Relaxed structures from a DFT study of these cases:
- an O vacancy with 2 N in place of 2 O beside it near the interface of amorphous HfO2 on amorphous In2O3
- an O vacancy near the interface of amorphous HfO2 on amorphous In2O3

They can include metastable forms and reference structures, such as a clean host or a free molecule. Learned potentials proposed many of the starting structures, and made any amorphous part.

A periodic cell (Hf40In52N2O155, charge +5, net moment 1 μB), relaxed in r2SCAN:
249
Lattice="11 0 0 0 11 0 0 0 26.2338" pbc="T T T"
O 5.982 9.418 0.067
Hf 5.363 5.602 0.16
O 3.58 6.598 0.217
Hf 7.609 8.018 0.34
O 9.57 7.204 0.359
O 0.882 0.763 0.517
O 10.731 4.486 0.551
In 9.743 0.076 0.742
O 7.669 0.628 0.669
O 2.557 3.669 0.878
In 1.589 5.596 0.931
O 2.752 9.855 0.956
In 0.612 2.748 1.234
In 5.646 0.257 1.345
O 6.071 7.221 1.488
O 3.726 1.307 1.561
In 3.831 8.197 1.572
O 8.61 9.249 1.699
O 9.74 1.894 1.908
O 5.327 4.642 1.926
In 10.718 8.318 1.918
In 7.845 2.942 2.037
O 1.701 7.472 2.099
In 2.045 0.173 2.436
O 6.067 1.98 2.538
In 4.15 3.061 2.704
O 8.086 4.909 2.736
O 0.965 4.992 2.904
O 0.137 10.179 2.967
O 1.258 2.014 3.16
O 5.489 10.162 3.179
In 6.256 5.973 3.363
In 7.381 9.298 3.364
In 9.957 5.319 3.507
O 4.199 7.434 3.51
O 10.198 7.425 3.778
In 10.149 1.55 3.948
In 2.226 6.517 3.927
O 8.128 2.243 4.135
O 3.443 4.506 4.138
O 7.241 7.539 4.295
O 2.577 10.602 4.458
In 6.262 1.05 4.567
O 4.305 2.014 4.626
In 1.536 3.623 4.569
O 10.417 3.524 4.706
In 4.129 9.085 4.896
O 7.844 10.609 4.865
In 0.68 9.626 4.99
O 6.299 5.043 5.347
O 2.152 8.13 5.351
O 10.614 0.506 5.649
O 9.144 5.49 5.592
O 1.335 5.582 5.618
In 8.931 7.518 5.595
In 8.139 3.664 5.678
In 4.686 3.74 5.831
In 3.126 0.889 6.126
O 5.002 10.687 6.135
O 6.568 2.421 6.286
O 1.743 2.555 6.35
O 10.268 8.941 6.431
In 8.893 10.574 6.648
O 4.544 7.919 6.66
In 10.752 4.928 6.875
In 5.963 6.347 7.135
In 2.601 6.764 7.052
O 7.511 7.909 7.08
O 4.127 5.21 7.264
O 9.602 3.164 7.443
In 0.271 1.618 7.511
O 4.1 2.339 7.476
O 1.805 10.927 7.609
In 5.643 9.361 7.871
In 5.914 1.405 7.956
O 7.325 10.776 8.064
O 1.48 5.042 8.16
O 9.933 6.382 8.175
O 10.036 0.151 8.368
In 0.356 9.396 8.521
In 2.904 3.655 8.567
O 7.249 5.125 8.568
O 1.597 7.757 8.564
In 8.2 7.219 9.013
O 4.647 10.949 9.037
O 5.96 7.663 9.076
O 1.439 2.19 9.346
In 8.76 3.613 9.386
In 2.623 0.39 9.612
In 0.499 6.201 9.568
O 9.587 8.833 9.641
O 6.561 2.349 9.695
In 8.578 10.809 9.969
O 4.013 4.231 10.171
In 6.019 4.446 10.168
O 10.465 4.484 10.202
O 1.298 10.013 10.441
O 9.334 1.838 10.633
In 5.527 0.813 10.94
O 6.65 10.012 10.851
In 0.341 2.848 11.109
O 7.955 7.312 11.14
In 5.692 8 11.132
O 3.595 7.408 11.179
O 7.827 4.249 11.308
O 3.545 1.154 11.367
O 0.561 7.014 11.471
O 5.758 5.908 11.703
In 9.752 8.226 11.743
In 2.02 8.575 11.75
In 3.681 5.433 11.934
O 1.855 4.303 11.952
O 9.031 10.241 12.005
In 8.258 2.568 12.435
O 6.718 1.16 12.574
In 7.698 5.884 12.687
O 0.938 1.566 12.78
In 2.973 2.426 12.952
O 10.226 3.63 12.957
In 0.265 5.439 12.989
O 4.545 3.721 13.087
In 10.485 0.016 13.207
O 5.84 8.651 13.176
O 0.19 9.049 13.246
In 7.218 10.216 13.184
O 9.549 6.78 13.387
O 3.117 9.05 13.461
O 9.204 1.498 14.031
O 7.232 3.497 14.206
O 3.94 6.106 14.16
O 1.486 3.965 14.547
O 6.704 6.058 14.516
O 3.567 1.167 14.621
Hf 0.079 2.624 14.637
Hf 4.534 8.114 14.649
In 2.255 10.513 14.594
Hf 5.433 4.343 14.747
O 8.686 9.258 14.694
O 0.826 6.509 14.779
Hf 10.449 8.057 15.046
O 0.452 0.535 15.107
O 6.797 0.296 15.216
Hf 7.896 2.168 15.611
Hf 2.463 5.566 15.559
O 9.666 3.564 15.703
O 1.155 9.038 15.688
O 3.651 3.898 15.895
O 6.177 8.445 15.857
O 3.828 9.807 15.929
Hf 4.894 0.606 16.142
O 5.883 2.58 16.274
O 9.226 6.511 16.257
O 3.349 7.24 16.328
Hf 7.143 6.809 16.377
Hf 7.958 9.999 16.478
O 9.03 0.759 16.613
O 5.725 5.361 16.678
O 0.909 2.257 16.829
O 10.011 9.366 16.902
Hf 10.975 0.464 17.176
Hf 9.369 4.726 17.265
Hf 2.322 8.641 17.26
Hf 2.674 3.045 17.46
O 8.05 3.177 17.502
O 1.962 5.085 17.576
O 6.079 10.664 17.623
O 3.618 1.138 17.673
O 7.757 8.29 17.817
Hf 6.245 3.949 17.95
O 1.492 10.479 18.13
O 7.647 5.57 18.23
O 0.714 7.575 18.162
O 4.399 3.482 18.552
O 10.66 4.499 18.747
O 3.63 9.076 18.722
Hf 9.894 8.591 18.814
O 8.47 10.315 18.758
O 10.47 1.337 19.05
Hf 6.566 9.484 19.124
Hf 1.106 5.93 19.289
Hf 3.172 10.867 19.309
O 2.121 2.9 19.537
O 9.22 6.997 19.816
O 5.978 7.651 19.767
Hf 0.187 2.932 20.091
O 6.272 4.272 20.083
N 3.307 6.584 20.101
N 3.204 5.426 20.171
Hf 7.279 6.16 20.215
O 10.444 9.768 20.337
Hf 9.06 0.462 20.351
Hf 4.229 3.298 20.519
O 4.978 10.037 20.518
O 4.059 1.337 20.625
O 7.24 1.59 20.592
O 0.628 7.415 20.796
O 7.373 10.076 20.989
O 0.485 4.842 21.067
O 2.106 10.606 21.077
O 9.552 2.395 21.258
O 8.622 4.982 21.285
Hf 4.71 8.051 21.425
Hf 5.822 0.548 21.667
Hf 7.612 3.319 21.79
Hf 9.954 6.515 21.844
O 5.468 6.21 21.866
O 7.92 7.427 21.939
Hf 0.958 9.097 21.934
O 0.93 2.338 22.007
O 5.569 2.785 22.171
O 9.339 0.043 22.329
O 3.156 3.417 22.319
O 2.931 8.044 22.309
Hf 2.519 1.074 22.541
O 10.069 8.477 22.778
Hf 8.174 9.427 22.762
Hf 1.249 4.394 22.939
O 4.306 0.168 22.992
O 5.868 8.675 23.036
O 0.471 6.239 23.234
O 0.865 0.054 23.315
Hf 10.248 1.626 23.261
O 6.833 4.675 23.304
Hf 4.748 4.534 23.367
O 6.907 0.052 23.497
O 8.313 2.506 23.474
Hf 6.955 6.649 23.631
O 2.83 5.294 23.843
O 9.115 6.157 23.912
O 1.215 8.706 24.018
O 10.832 3.513 24.059
O 4.999 6.428 24.38
Hf 2.764 7.275 24.389
Hf 5.241 10.076 24.515
O 2.535 1.215 24.619
O 8.051 8.509 24.613
Hf 10.505 7.662 24.788
O 3.479 9.212 24.876
O 9.465 0.894 25.01
Hf 7.494 1.558 25.117
O 4.887 3.876 25.248
In 9.285 4.575 25.308
Hf 1.672 10.354 25.365
O 5.42 0.992 25.489
O 1.172 6.857 25.603
O 7.188 6.169 25.683
In 3.679 2.289 25.916
O 7.837 3.302 26.12
O 10.88 9.435 26.077

A periodic cell (Hf40In52N2O155, charge +6), relaxed in r2SCAN:
249
Lattice="11 0 0 0 11 0 0 0 26.2338" pbc="T T T"
Hf 5.393 5.522 0.137
O 6.046 9.354 0.066
O 3.67 6.597 0.244
O 9.599 7.161 0.347
Hf 7.649 7.962 0.339
O 0.884 0.749 0.539
O 10.786 4.458 0.5
O 7.671 0.605 0.681
In 9.754 0.06 0.798
O 2.596 3.648 0.905
In 1.643 5.577 0.922
O 2.764 9.811 0.978
In 5.641 0.241 1.343
In 0.623 2.742 1.263
O 3.742 1.296 1.548
O 6.132 7.142 1.485
In 4.019 8.225 1.612
O 8.616 9.218 1.698
O 5.414 4.537 1.893
In 10.753 8.278 1.914
O 9.721 1.905 1.954
In 7.819 2.958 2.085
O 1.732 7.444 2.086
In 2.055 0.154 2.446
O 6.107 1.866 2.624
In 4.175 3.021 2.711
O 8.091 4.92 2.757
O 0.959 4.947 2.884
O 5.282 9.828 2.897
O 0.145 10.149 2.937
O 1.252 1.992 3.178
In 7.285 9.303 3.291
In 6.226 5.954 3.376
In 9.965 5.304 3.524
O 4.229 7.313 3.541
O 10.198 7.402 3.762
In 2.24 6.494 3.89
In 10.135 1.614 3.994
O 3.469 4.481 4.113
O 8.13 2.336 4.236
O 7.188 7.565 4.266
O 2.559 10.607 4.469
In 1.57 3.608 4.56
In 6.306 1.138 4.695
O 4.326 2.02 4.657
O 10.458 3.568 4.775
O 7.771 10.604 4.808
In 4.102 9.05 4.863
In 0.654 9.623 4.975
O 2.136 8.129 5.299
O 6.292 5.057 5.374
In 8.873 7.558 5.506
O 10.561 0.498 5.648
O 9.151 5.54 5.631
O 1.379 5.579 5.599
In 8.11 3.738 5.801
In 4.669 3.758 5.856
In 3.124 0.879 6.139
O 4.998 10.666 6.065
O 1.732 2.542 6.345
O 6.561 2.465 6.397
O 10.223 8.929 6.405
In 8.844 10.558 6.631
O 4.51 7.935 6.662
In 10.786 4.938 6.823
In 2.598 6.782 7.009
O 7.51 7.924 7.056
In 5.928 6.373 7.164
O 4.091 5.228 7.258
In 0.238 1.64 7.512
O 4.077 2.343 7.489
O 9.633 3.23 7.505
O 1.777 10.945 7.615
In 5.588 9.411 7.853
In 5.891 1.464 8.074
O 7.289 10.811 8.053
O 1.442 5.037 8.157
O 9.996 0.171 8.347
O 9.771 6.043 8.429
O 1.48 7.752 8.443
In 0.342 9.456 8.52
In 2.883 3.666 8.575
O 7.153 5.133 8.558
In 8.151 7.307 9.002
O 4.602 10.956 9.043
O 5.937 7.726 9.059
O 1.41 2.205 9.349
In 8.959 4.053 9.396
In 2.602 0.413 9.629
In 0.547 6.236 9.575
O 9.565 8.851 9.591
O 6.406 2.31 9.864
In 8.548 10.909 9.96
O 3.985 4.309 10.146
In 6.008 4.404 10.196
O 1.295 10.008 10.426
O 10.619 4.61 10.544
O 9.34 1.935 10.596
O 6.608 10.052 10.881
In 5.438 0.814 11.056
In 0.343 2.758 11.146
O 7.912 7.368 11.126
In 5.66 8.023 11.126
O 3.57 7.437 11.178
O 7.869 4.326 11.28
O 3.456 1.154 11.436
O 0.568 7.097 11.447
O 5.737 5.917 11.697
In 9.735 8.264 11.693
In 2.019 8.621 11.795
In 3.662 5.447 11.935
O 1.887 4.26 12.025
O 9.025 10.273 11.961
In 8.252 2.6 12.389
O 6.72 1.184 12.626
In 7.65 5.942 12.687
O 0.904 1.513 12.825
In 0.175 5.416 12.807
In 2.92 2.475 13.041
O 10.212 3.589 13.016
O 4.552 3.715 13.089
O 5.834 8.651 13.193
O 0.173 9.053 13.231
In 7.21 10.223 13.163
O 9.512 6.805 13.331
In 10.423 10.995 13.266
O 3.132 9.066 13.506
O 9.147 1.489 14.026
O 3.91 6.121 14.146
O 7.225 3.57 14.195
O 6.653 6.141 14.519
O 1.543 3.835 14.596
O 0.772 6.44 14.643
In 2.221 10.509 14.629
O 3.523 1.172 14.689
Hf 0.054 2.6 14.658
Hf 5.404 4.393 14.734
Hf 4.548 8.097 14.663
O 8.681 9.287 14.676
Hf 10.441 8.011 14.985
O 0.414 0.499 15.147
O 6.758 0.302 15.234
Hf 2.382 5.569 15.52
Hf 7.848 2.178 15.563
O 9.638 3.548 15.713
O 1.142 8.938 15.655
O 3.65 3.979 15.93
O 6.183 8.475 15.909
O 3.789 9.8 16.005
Hf 4.863 0.637 16.182
O 5.836 2.599 16.251
O 9.214 6.502 16.262
O 3.33 7.196 16.35
Hf 7.147 6.829 16.389
Hf 7.946 10.032 16.456
O 8.994 0.796 16.611
O 5.731 5.392 16.666
O 0.874 2.234 16.863
O 10.007 9.419 16.879
Hf 10.932 0.472 17.21
Hf 2.339 8.655 17.238
Hf 9.316 4.679 17.267
Hf 2.608 3.098 17.43
O 7.986 3.172 17.482
O 1.721 5.074 17.502
O 6.059 10.67 17.637
O 3.626 1.161 17.749
Hf 6.202 3.968 17.927
O 7.812 8.303 17.87
O 0.675 7.673 18.137
O 1.511 10.496 18.087
O 7.597 5.583 18.264
O 4.35 3.562 18.514
Hf 9.832 8.604 18.737
O 10.554 4.307 18.757
O 8.485 10.384 18.765
O 3.476 8.949 18.905
O 10.527 1.297 19.134
Hf 6.616 9.553 19.147
Hf 0.687 6.009 19.236
N 4.104 6.101 19.2
Hf 3.145 10.823 19.326
N 3.04 6.193 19.433
O 2.157 2.992 19.525
O 9.624 6.755 19.64
O 6.049 7.735 19.803
Hf 0.245 2.92 20.137
O 6.229 4.236 20.104
Hf 7.2 6.098 20.246
Hf 9.109 0.447 20.41
O 10.377 9.665 20.361
Hf 4.184 3.232 20.456
O 5.011 10.117 20.468
O 7.286 1.601 20.657
O 3.898 1.308 20.779
O 0.742 7.345 20.864
O 7.392 10.096 21.027
O 0.408 4.835 21.074
O 2.07 10.479 21.081
O 8.608 4.95 21.236
O 9.68 2.352 21.368
Hf 4.797 8.153 21.475
Hf 5.822 0.575 21.725
Hf 7.625 3.303 21.832
O 3.271 4.3 21.822
O 5.545 6.28 21.782
O 8.018 7.4 21.841
Hf 9.985 6.447 21.856
Hf 0.966 8.981 21.951
O 1.239 2.394 22.072
O 5.486 2.732 22.211
O 3.037 7.905 22.317
O 9.363 0.034 22.391
Hf 2.488 0.849 22.578
O 10.105 8.43 22.8
Hf 8.227 9.423 22.765
Hf 1.331 4.455 22.933
O 5.975 8.664 23.045
O 4.313 10.985 22.975
O 6.825 4.693 23.227
O 0.811 0.021 23.341
Hf 10.313 1.614 23.34
Hf 4.744 4.626 23.283
O 0.519 6.244 23.261
O 6.922 0.058 23.516
O 8.34 2.538 23.523
Hf 7.017 6.658 23.604
O 9.144 6.099 23.878
O 10.885 3.51 24.012
O 1.295 8.686 24.022
O 2.812 5.123 24.11
O 5.008 6.428 24.302
Hf 2.831 7.225 24.431
O 2.608 1.096 24.647
O 8.108 8.459 24.595
Hf 5.287 10.047 24.559
Hf 10.551 7.649 24.802
O 3.55 9.132 24.923
O 9.482 0.925 25.062
Hf 7.504 1.564 25.151
O 4.941 3.841 25.178
In 9.325 4.513 25.284
O 5.429 0.954 25.498
Hf 1.721 10.285 25.459
O 7.186 6.144 25.624
O 1.218 6.878 25.634
In 3.696 2.304 25.894
O 10.89 9.412 26.08
O 7.841 3.305 26.158

A periodic cell (Hf40In52N2O155, charge +4), relaxed in r2SCAN:
249
Lattice="11 0 0 0 11 0 0 0 26.2338" pbc="T T T"
Hf 5.338 5.581 0.143
O 3.59 6.609 0.238
O 5.731 9.35 0.194
O 9.517 7.213 0.304
Hf 7.576 7.995 0.331
O 0.846 0.781 0.512
O 7.641 0.539 0.589
O 10.692 4.521 0.551
In 9.721 0.087 0.711
O 2.538 3.679 0.844
In 1.593 5.621 0.915
O 2.7 9.868 0.938
In 0.583 2.772 1.208
In 5.628 0.259 1.332
O 6.126 7.162 1.512
In 3.966 8.293 1.458
O 3.713 1.318 1.563
O 8.583 9.23 1.69
O 9.705 1.897 1.894
O 5.35 4.616 1.91
In 10.692 8.342 1.902
In 7.835 2.975 2.039
O 1.636 7.484 2.059
In 2.017 0.184 2.42
O 6.083 1.966 2.521
In 4.158 3.058 2.7
O 8.099 4.924 2.747
O 0.976 4.993 2.893
O 0.109 10.203 2.983
O 1.237 2.032 3.139
O 5.502 10.19 3.204
In 6.27 5.965 3.36
O 4.175 7.498 3.428
In 7.384 9.296 3.366
In 9.975 5.329 3.506
O 10.149 7.438 3.758
In 10.148 1.552 3.935
In 2.233 6.56 3.871
O 8.128 2.256 4.136
O 3.461 4.517 4.125
O 7.19 7.556 4.329
O 2.573 10.626 4.449
In 6.276 1.049 4.563
O 4.322 2.021 4.622
In 1.545 3.639 4.554
O 10.422 3.532 4.706
In 4.139 9.101 4.861
O 7.864 10.61 4.864
In 0.684 9.646 4.992
O 6.311 5.041 5.346
O 2.16 8.148 5.326
O 9.15 5.502 5.595
O 1.341 5.607 5.585
In 8.919 7.531 5.583
O 10.616 0.526 5.654
In 8.154 3.667 5.687
In 4.696 3.743 5.827
In 3.135 0.895 6.123
O 5.005 10.692 6.136
O 6.582 2.419 6.292
O 1.752 2.562 6.335
O 10.271 8.942 6.425
O 4.556 7.923 6.632
In 8.905 10.581 6.654
In 10.767 4.942 6.861
In 2.611 6.77 7.016
In 5.971 6.352 7.137
O 7.523 7.906 7.093
O 4.135 5.217 7.252
O 9.622 3.175 7.45
In 0.285 1.624 7.512
O 4.11 2.344 7.473
O 1.815 10.934 7.613
In 5.644 9.363 7.864
In 5.922 1.406 7.962
O 1.492 5.039 8.138
O 7.334 10.775 8.065
O 9.942 6.357 8.203
O 10.052 0.152 8.375
O 1.604 7.751 8.534
In 0.374 9.397 8.533
In 2.916 3.658 8.568
O 7.261 5.125 8.575
In 8.213 7.221 9.02
O 4.656 10.95 9.042
O 5.957 7.668 9.074
O 1.455 2.189 9.35
In 8.799 3.635 9.4
In 2.637 0.39 9.628
In 0.532 6.194 9.568
O 9.604 8.832 9.649
O 6.557 2.344 9.706
In 8.591 10.806 9.984
O 4.027 4.255 10.159
In 6.037 4.434 10.176
O 10.507 4.478 10.232
O 1.332 9.994 10.448
O 9.349 1.838 10.632
O 6.665 10.012 10.852
In 5.538 0.813 10.956
In 0.368 2.825 11.133
O 7.967 7.31 11.142
In 5.699 7.995 11.136
O 3.602 7.405 11.212
O 7.85 4.242 11.316
O 3.557 1.163 11.384
O 0.582 7.011 11.466
O 5.773 5.899 11.703
In 9.772 8.211 11.758
In 2.033 8.575 11.803
In 3.698 5.416 11.949
O 1.871 4.298 11.954
O 9.053 10.224 12.02
In 8.292 2.561 12.451
O 6.752 1.151 12.572
In 7.711 5.883 12.693
O 0.952 1.535 12.8
In 2.982 2.402 13.015
O 10.252 3.606 12.976
In 0.277 5.419 12.975
O 4.567 3.693 13.09
O 5.865 8.633 13.175
In 7.234 10.207 13.199
In 10.504 10.973 13.249
O 0.238 9.016 13.262
O 9.57 6.758 13.383
O 3.16 9.046 13.506
O 9.233 1.477 14.045
O 7.258 3.47 14.22
O 3.966 6.078 14.17
O 1.548 3.888 14.543
O 6.721 6.036 14.519
O 3.599 1.113 14.66
Hf 0.106 2.584 14.669
Hf 4.564 8.072 14.667
O 8.763 9.24 14.701
In 2.281 10.46 14.687
Hf 5.459 4.319 14.756
O 0.85 6.444 14.771
O 0.468 0.474 15.132
Hf 10.493 8.009 15.094
O 6.835 0.264 15.212
Hf 7.925 2.147 15.63
Hf 2.487 5.523 15.58
O 9.699 3.539 15.728
O 1.209 8.937 15.731
O 6.208 8.42 15.825
O 3.691 3.862 15.895
O 3.858 9.76 16.031
Hf 4.937 0.573 16.178
O 5.914 2.54 16.293
O 9.254 6.489 16.251
Hf 7.175 6.792 16.393
O 3.398 7.189 16.363
Hf 8.024 9.964 16.477
O 9.059 0.739 16.62
O 5.755 5.331 16.679
O 0.94 2.206 16.814
O 10.07 9.338 16.951
Hf 10.989 0.428 17.213
Hf 9.393 4.712 17.295
Hf 2.379 8.582 17.336
Hf 2.692 3.002 17.462
O 8.071 3.157 17.521
O 1.981 5.012 17.557
O 6.147 10.633 17.622
O 3.668 1.09 17.709
O 7.775 8.292 17.76
Hf 6.27 3.931 17.966
O 0.781 7.525 18.147
O 1.54 10.452 18.116
O 7.661 5.56 18.247
O 4.42 3.437 18.552
O 10.675 4.47 18.75
O 8.565 10.288 18.775
Hf 10.068 8.564 18.914
O 10.476 1.336 19.05
O 3.415 8.907 19.076
Hf 6.684 9.483 19.119
Hf 1.277 5.892 19.364
Hf 3.175 10.862 19.377
O 2.108 2.834 19.514
O 5.96 7.673 19.649
O 9.091 7.114 19.834
Hf 0.18 2.943 20.076
O 6.256 4.281 20.083
Hf 7.205 6.193 20.235
N 3.206 6.533 20.158
N 3.162 5.309 20.253
Hf 9.056 0.489 20.362
O 10.494 9.851 20.4
O 5.017 10.118 20.391
Hf 4.209 3.341 20.511
O 7.219 1.612 20.582
O 4.003 1.35 20.688
O 0.476 7.494 20.724
O 7.389 10.112 20.988
O 0.472 4.856 21.065
O 2.088 10.657 21.104
O 9.529 2.423 21.242
Hf 4.523 8.059 21.159
O 8.605 5.017 21.26
Hf 5.793 0.567 21.65
Hf 7.591 3.351 21.771
O 5.439 6.297 21.793
Hf 9.893 6.559 21.822
O 7.878 7.473 21.94
Hf 0.918 9.158 21.949
O 0.894 2.364 22.016
O 5.552 2.814 22.156
O 9.305 0.085 22.345
O 2.835 8.083 22.266
O 3.127 3.343 22.391
Hf 2.531 1.132 22.551
O 10.015 8.523 22.83
Hf 8.127 9.466 22.76
Hf 1.217 4.407 22.919
O 5.754 8.723 22.911
O 4.3 0.171 23.01
O 6.781 4.742 23.242
O 0.43 6.276 23.192
O 0.837 0.086 23.315
Hf 10.231 1.662 23.253
Hf 4.71 4.555 23.325
O 6.885 0.095 23.483
O 8.285 2.558 23.469
Hf 6.847 6.73 23.582
O 2.81 5.344 23.75
O 9.064 6.229 23.913
O 1.19 8.738 24.024
O 10.793 3.562 24.059
Hf 2.764 7.314 24.316
O 4.934 6.468 24.355
Hf 5.252 10.027 24.469
O 2.513 1.225 24.63
O 7.758 8.599 24.615
Hf 10.529 7.637 24.769
O 3.458 9.236 24.844
O 9.449 0.94 25.002
Hf 7.466 1.575 25.093
O 4.856 3.892 25.209
In 9.23 4.621 25.297
Hf 1.654 10.371 25.355
O 5.409 0.986 25.48
O 1.19 6.832 25.548
O 7.134 6.171 25.637
In 3.68 2.287 25.905
O 7.804 3.311 26.126
O 10.852 9.433 26.079

A periodic cell (Hf40In52N2O155, charge +5, net moment 1 μB), relaxed in r2SCAN:
249
Lattice="11 0 0 0 11 0 0 0 26.2338" pbc="T T T"
O 5.861 9.335 0.127
Hf 5.363 5.554 0.157
O 3.649 6.638 0.276
O 9.552 7.208 0.324
Hf 7.611 7.982 0.328
O 0.867 0.778 0.537
O 10.753 4.495 0.501
O 7.653 0.549 0.611
In 9.738 0.088 0.763
O 2.577 3.669 0.903
In 1.63 5.609 0.916
O 2.734 9.83 0.954
In 5.63 0.257 1.32
In 0.599 2.773 1.254
O 3.728 1.31 1.55
O 6.143 7.153 1.514
In 4.096 8.311 1.553
O 8.584 9.229 1.696
O 9.692 1.918 1.94
O 5.413 4.554 1.911
In 10.708 8.309 1.906
In 7.807 2.998 2.079
O 1.646 7.456 2.083
In 2.029 0.164 2.427
O 6.112 1.877 2.597
In 4.168 3.035 2.702
O 8.087 4.947 2.772
O 0.952 4.948 2.882
O 5.295 9.887 2.937
O 0.117 10.174 2.948
O 1.23 2.006 3.168
In 7.286 9.311 3.302
In 6.217 5.972 3.387
In 9.967 5.321 3.527
O 4.202 7.359 3.492
O 10.145 7.424 3.757
In 2.232 6.524 3.863
In 10.127 1.616 3.979
O 3.467 4.494 4.113
O 8.122 2.349 4.224
O 7.139 7.591 4.309
O 2.553 10.622 4.455
O 4.332 2.028 4.644
In 1.564 3.621 4.55
In 6.306 1.141 4.672
O 10.447 3.574 4.775
In 4.104 9.064 4.845
O 7.785 10.62 4.81
In 0.653 9.637 4.972
O 2.136 8.144 5.294
O 6.291 5.061 5.378
In 8.859 7.568 5.509
O 10.561 0.516 5.648
O 1.368 5.599 5.581
O 9.146 5.55 5.639
In 8.113 3.74 5.796
In 4.669 3.76 5.85
In 3.126 0.883 6.127
O 4.999 10.673 6.063
O 1.737 2.546 6.332
O 6.564 2.462 6.387
O 10.224 8.937 6.402
O 4.518 7.935 6.646
In 8.854 10.571 6.633
In 10.788 4.942 6.817
In 2.602 6.785 6.989
O 7.513 7.926 7.072
In 5.93 6.371 7.172
O 4.091 5.229 7.253
In 0.25 1.641 7.51
O 4.082 2.343 7.482
O 9.642 3.227 7.502
O 1.786 10.945 7.608
In 5.601 9.404 7.845
O 7.298 10.809 8.05
In 5.896 1.456 8.061
O 1.45 5.029 8.142
O 10.011 0.169 8.352
O 9.783 6.037 8.435
O 1.485 7.745 8.43
In 0.352 9.452 8.522
In 2.894 3.665 8.577
O 7.166 5.13 8.555
In 8.161 7.299 9.008
O 4.616 10.947 9.035
O 5.936 7.719 9.06
O 1.427 2.198 9.345
In 8.979 4.038 9.399
In 2.62 0.405 9.625
In 0.566 6.226 9.572
O 9.581 8.843 9.596
O 6.42 2.301 9.849
In 8.564 10.896 9.969
O 4.005 4.311 10.137
In 6.029 4.391 10.195
O 1.323 9.992 10.422
O 10.644 4.593 10.537
O 9.361 1.924 10.592
O 6.632 10.042 10.87
In 5.465 0.804 11.052
O 7.927 7.357 11.127
In 5.673 8.013 11.131
In 0.369 2.742 11.155
O 3.584 7.423 11.184
O 7.891 4.311 11.277
O 3.484 1.156 11.421
O 0.587 7.086 11.44
O 5.759 5.903 11.691
In 9.755 8.246 11.704
In 2.037 8.611 11.812
In 3.688 5.429 11.942
O 1.911 4.248 12.014
O 9.051 10.254 11.969
In 8.29 2.587 12.395
O 6.757 1.169 12.613
In 7.669 5.927 12.688
O 0.929 1.481 12.823
In 0.196 5.399 12.801
O 10.252 3.561 13.011
In 2.949 2.445 13.055
O 4.584 3.688 13.09
O 5.855 8.638 13.187
O 0.212 9.024 13.245
In 7.233 10.209 13.178
O 9.536 6.78 13.323
In 10.453 10.958 13.284
O 3.155 9.049 13.518
O 9.187 1.464 14.025
O 3.947 6.096 14.133
O 7.272 3.546 14.188
O 6.679 6.107 14.52
O 1.599 3.784 14.569
O 0.797 6.399 14.64
O 3.566 1.117 14.673
Hf 0.099 2.563 14.662
Hf 5.446 4.353 14.743
Hf 4.565 8.077 14.676
O 8.732 9.27 14.672
In 2.249 10.457 14.69
Hf 10.472 7.982 15.016
O 6.796 0.271 15.224
O 0.445 0.462 15.163
Hf 2.425 5.53 15.497
Hf 7.889 2.151 15.562
O 9.694 3.531 15.697
O 1.178 8.879 15.698
O 3.692 3.941 15.926
O 6.208 8.455 15.884
O 3.817 9.753 16.039
Hf 4.888 0.6 16.184
O 5.886 2.566 16.229
O 9.238 6.496 16.223
O 3.36 7.167 16.331
Hf 7.168 6.81 16.39
Hf 7.991 10.004 16.46
O 9.032 0.777 16.614
O 5.759 5.361 16.675
O 0.925 2.205 16.867
O 10.028 9.393 16.9
Hf 10.965 0.446 17.233
Hf 9.375 4.688 17.237
Hf 2.351 8.557 17.309
Hf 2.659 3.076 17.449
O 1.779 5.052 17.449
O 8.046 3.163 17.461
O 6.091 10.659 17.637
O 3.597 1.093 17.711
O 7.82 8.306 17.833
Hf 6.264 3.934 17.931
O 0.629 7.583 18.126
O 1.516 10.426 18.107
O 7.666 5.569 18.221
O 4.461 3.34 18.489
O 10.578 4.389 18.767
Hf 9.88 8.597 18.803
O 8.516 10.365 18.768
O 3.467 8.901 18.983
O 10.547 1.319 19.129
Hf 6.641 9.529 19.139
Hf 0.921 5.931 19.241
Hf 3.171 10.812 19.335
O 2.15 3.152 19.513
N 3.006 6.136 19.559
N 4.009 5.607 19.765
O 9.268 6.945 19.801
O 6.031 7.704 19.758
Hf 0.238 2.95 20.137
O 6.337 4.222 20.075
Hf 7.28 6.153 20.194
Hf 9.095 0.476 20.401
O 10.417 9.739 20.38
O 5.008 10.131 20.439
Hf 4.263 3.343 20.466
O 7.269 1.604 20.641
O 3.886 1.368 20.734
O 0.619 7.393 20.781
O 7.392 10.107 21.004
O 0.381 4.866 21.094
O 2.087 10.501 21.086
O 9.63 2.392 21.329
O 8.597 4.985 21.303
Hf 4.704 8.083 21.362
Hf 5.793 0.592 21.687
Hf 7.601 3.33 21.815
O 5.505 6.267 21.832
Hf 9.942 6.49 21.85
O 7.943 7.442 21.918
Hf 0.935 9.017 21.931
O 1.132 2.396 22.046
O 3.214 4.072 22.004
O 5.512 2.766 22.189
O 2.954 7.902 22.281
O 9.334 0.065 22.378
Hf 2.481 0.917 22.541
O 10.064 8.475 22.815
Hf 8.18 9.445 22.753
Hf 1.298 4.476 22.946
O 5.839 8.705 22.948
O 4.301 0.095 22.998
O 0.514 6.299 23.24
O 0.81 0.041 23.305
Hf 10.291 1.644 23.303
Hf 4.713 4.625 23.339
O 6.801 4.696 23.28
O 6.898 0.077 23.492
O 8.329 2.554 23.509
Hf 6.949 6.674 23.594
O 9.123 6.163 23.909
O 10.854 3.541 24.019
O 1.258 8.719 24.012
O 2.776 5.189 24.13
O 4.967 6.46 24.339
Hf 2.794 7.264 24.401
Hf 5.271 10.043 24.513
O 2.539 1.168 24.623
O 7.914 8.533 24.595
Hf 10.546 7.66 24.792
O 3.503 9.195 24.868
O 9.479 0.953 25.039
Hf 7.487 1.574 25.118
O 4.909 3.862 25.221
In 9.284 4.541 25.274
Hf 1.692 10.325 25.418
O 5.41 0.969 25.481
O 7.155 6.159 25.641
O 1.198 6.909 25.63
In 3.668 2.303 25.893
O 10.864 9.443 26.066
O 7.825 3.302 26.157
